formula & space group & case & functional & remark & result \\
\hline
Y5Ru4Ga & #123 & neutral missing yttrium atom (14-fold site), cell size N_atoms = 40 & r2SCAN & doubtful: a label or description may not fit the structure that was computed & DOS near EF (about ±0.4 eV) 0.666 states/eV per atom \\
Rh2NiGa3 & #123 & (110) surface, film thickness 8.5 Å & SG4 & - & DOS near EF (about ±0.2 eV) 0.422 states/eV per atom \\
SnHgS2 & #164 & (11-20) surface, film thickness 7.3 Å & TM & - & calculated band gap 1.06 eV \\
HfTi4C5 & #87 & (110) surface, film thickness 9.8 Å & LDA & - & DOS near EF (about ±0.2 eV) 0.170 states/eV per atom \\